Computed values

gaseous NbCl4(OSiMe3) (name: tetrachloro(trimethylsiloxo)niobium) was studied in binary-encounter-Bethe (BEB) theory on Hartree-Fock orbitals with an ωB97M-V threshold (remark: not checked against measurements), where its total ionisation cross section σ_ion for 100 eV electrons equals 26.9 Å², its total ionisation cross section σ_ion for 200 eV electrons equals 21.3 Å², its total ionisation cross section σ_ion for 500 eV electrons equals 12.5 Å² and its total ionisation cross section σ_ion for 1000 eV electrons equals 7.54 Å².
gaseous TeO2Br (name: bromodioxotellurium) was studied in binary-encounter-Bethe (BEB) theory on G0W0 levels//ωB97X-D3(BJ) (remark: not checked against measurements), where its total ionisation cross section σ_ion for 100 eV electrons equals 11.0 Å², its total ionisation cross section σ_ion for 200 eV electrons equals 8.79 Å², its total ionisation cross section σ_ion for 500 eV electrons equals 5.19 Å² and its total ionisation cross section σ_ion for 1000 eV electrons equals 3.15 Å².
gaseous AlBrI2 (name: bromodiiodoaluminium) was studied in binary-encounter-Bethe (BEB) theory on G0W0 levels//ωB97X-D3(BJ) (remark: not checked against measurements), where its total ionisation cross section σ_ion for 100 eV electrons equals 15.9 Å², its total ionisation cross section σ_ion for 200 eV electrons equals 11.5 Å², its total ionisation cross section σ_ion for 500 eV electrons equals 6.25 Å² and its total ionisation cross section σ_ion for 1000 eV electrons equals 3.67 Å².
gaseous La(OH)3 (name: trihydroxolanthanum) was studied in binary-encounter-Bethe (BEB) theory on G0W0 levels//ωB97X-D3(BJ) (remark: not checked against measurements), where its total ionisation cross section σ_ion for 100 eV electrons equals 12.3 Å², its total ionisation cross section σ_ion for 200 eV electrons equals 10.2 Å², its total ionisation cross section σ_ion for 500 eV electrons equals 6.17 Å² and its total ionisation cross section σ_ion for 1000 eV electrons equals 3.78 Å².
Within binary-encounter-Bethe (BEB) theory on G0W0 levels//ωB97X-D3(BJ), gaseous YCl2(NCO) (name: dichloro(isocyanato)yttrium) (remark: not checked against measurements) is found to have a total ionisation cross section σ_ion for 100 eV electrons of 15.2 Å², a total ionisation cross section σ_ion for 200 eV electrons of 12.1 Å², a total ionisation cross section σ_ion for 500 eV electrons of 7.16 Å² and a total ionisation cross section σ_ion for 1000 eV electrons of 4.35 Å².
gaseous SnCl4(NCMe) (name: (acetonitrile)tetrachlorotin) was studied in binary-encounter-Bethe (BEB) theory on G0W0 levels//ωB97X-D3(BJ) (remark: not checked against measurements), where its total ionisation cross section σ_ion for 100 eV electrons equals 22.7 Å², its total ionisation cross section σ_ion for 200 eV electrons equals 17.5 Å², its total ionisation cross section σ_ion for 500 eV electrons equals 10.0 Å² and its total ionisation cross section σ_ion for 1000 eV electrons equals 6.02 Å².
Within binary-encounter-Bethe (BEB) theory on G0W0 levels//ωB97X-D3(BJ), gaseous GeCl3(OEt) (name: trichloro(ethoxy)germane) (remark: not checked against measurements) is found to have a total ionisation cross section σ_ion for 100 eV electrons of 19.3 Å², a total ionisation cross section σ_ion for 200 eV electrons of 15.2 Å², a total ionisation cross section σ_ion for 500 eV electrons of 8.82 Å² and a total ionisation cross section σ_ion for 1000 eV electrons of 5.32 Å².
Within binary-encounter-Bethe (BEB) theory on G0W0 levels//ωB97X-D3(BJ), gaseous Al(iBu)Cl2 (name: dichloro(isobutyl)aluminium) (remark: not checked against measurements) is found to have a total ionisation cross section σ_ion for 100 eV electrons of 20.2 Å², a total ionisation cross section σ_ion for 200 eV electrons of 15.6 Å², a total ionisation cross section σ_ion for 500 eV electrons of 8.92 Å² and a total ionisation cross section σ_ion for 1000 eV electrons of 5.35 Å².